Computed values

free-standing (001) slab of tetragonal (P42/nmc) HfO2 with 6 cation layers, indices for (a, b, c) = (3.6, 3.6, 5.2) Å, 3 H2O(ads) per 25 Å² on each side
functional: HSE06 on r2SCAN+rVV10 geometries
remark: not checked against measurements; the film left that phase as it relaxed, and what it became depends on the search; some molecules are loosely bound and turn easily; sensitive to the arrangement of H; the k-mesh can miss a band edge
surface ionization potential on the side where the vacuum level lies higher: 7.76 eV
surface ionization potential on the side where the vacuum level lies lower: 7.72 eV
EEA on the high-vacuum-level side of the film: 1.73 eV
χ (surface with lower E_vac): 1.68 eV
calculated electronic band gap (counting any surface states): 6.04 eV

freestanding Hf0.5Zr0.5O2 membrane with (101) faces and 12 cation layers, derived from the centrosymmetric Pbcn polymorph, indices defined for lattice constants 4.9, 5.7, 5.2 Å, hafnium and zirconium occupying alternate planes, nothing adsorbed
functional: r2SCAN+rVV10
remark: the same calculation in HSE06 missed its lab check; the k-mesh can miss a band edge
ionisation energy I from bulk Ev at the face with higher E_vac: 7.32 eV
bulk-referenced IP of the surface with the lower vacuum energy: 7.25 eV